DFT results

crystal & case & theory & remark & result \\
\hline
α-Al2O3(0001), initially bare, with O replaced by 2 F at 10.2 per nm² & recoil ejection of AlF from the surface, outward normal kick, whole AlF moiety with shared ligands, anchored by 1 Al-O, 3 Al-F and 1 F-Al bonds, Al 2.74 Å below the highest atom, 1.37 nm² cell, 0 K & r²SCAN molecular dynamics & not checked against measurements; may be off, as the trajectory didn't conserve energy well; the threshold for a recoil of one of its atoms alone could be quite different & threshold recoil energy for ejection of Al as AlF3 18.3 eV \\
gas-phase ligand-exchange reaction SiH2I2 + SiCl(CH3)3 → SiH2ClI + SiI(CH3)3 & - & transition-state theory with Eckart tunneling on PBE0-D3(BJ)//ωB97X-D3(BJ) & not checked against measurements & log10 k_HPL at 100 °C (k in cm³/molecule/s) -37.0; log10 k_HPL at 200 °C (k in cm³/molecule/s) -32.3; log10 k_HPL at 300 °C (k in cm³/molecule/s) -29.3; log10 k_HPL at 400 °C (k in cm³/molecule/s) -27.1 \\
Mo occupying Si sites at the coincidence-lattice interface of tetragonal WSi2(110) against Ti-terminated TiN(111) & solute on the most open Si site, one per 0.71 nm², 4:9 cell match, 0.2° rotation, TiN strain 1.2% and 0.4% & r2SCAN & not checked against measurements; an idealized interface, with no sites tried inside the TiN & segregation energy E_seg (zero: solute substituting in bulk WSi2, negative: bound) -2.32 eV \\
clean c-TaN(100) with a distorted structure & O atom (bonded to Ru, and to Ta of the surface; one of 4 alike) of intact adsorbed RuO4, 0.65 nm⁻² coverage & r²SCAN ΔSCF on r²SCAN+rVV10 geometries & its lab check passed, but had no case like this; the thin slab distorts; the surface is metastable, as it has a lower form; partly dissociated, with a bond stretched by over 18%; may be in another magnetic state; the slab is probably too thin, so it may be 0.4 eV off; a bond of the surface opens & O 1s core-level binding energy (CLBE, Fermi-level reference, aligned to one measured peak) 530.07 eV \\